Simulation summary

rev-vdW-DF2 predicts that the reaction Mo(CH2CHCH2)Cp(CO)2* → Mo(CH2CHCH2)Cp(CO)* + CO* on Mo(110) precovered with 4.6 H per nm² (supercell area of 1.75 nm²) (remark: this method missed its lab check on clean surfaces' barriers) has an energy of the transition state relative to the gas-phase reactant of -4.75 eV and an energy of the transition state less that on the clean surface, both relative to the gas of 0.05 eV.
optB88-vdW//rev-vdW-DF2 predicts that SiH$_{2}$(CH$_{3}$)$_{2}$* dissociation into SiH$_{2}$CH$_{3}$* and CH$_{3}$* on Ru(0001) (remark: the same calculation in rev-vdW-DF2 missed its lab check; it probably has a faster way to split; only an estimate, as no saddle converged; a reactant or product has no intact minimum) has an energy of the transition state relative to the gas-phase reactant of -1.86 eV.
RPBE//rev-vdW-DF2 predicts that C$_{2}$H$_{4}$* → CH$_{2}$CH* + H* on Rh(111) precovered with 4.0 C/nm² (supercell area of 1.01 nm²) (remark: any barrier to entering the layer is left out) has an energy of the transition state relative to the gas-phase reactant of 0.43 eV.
r²SCAN+rVV10//rev-vdW-DF2 predicts that the reaction Ir(C2H4)2(acac)* → Ir(C2H4)(acac)* + C2H4* on Ir(211) precovered with 4.4 Al per nm² (1.82 nm² cell, acac: acetylacetonate) (remark: the same calculation in rev-vdW-DF2 missed its lab check on clean surfaces' barriers; DFT didn't follow the whole path) has an energy of the transition state relative to the gas-phase reactant of -3.56 eV.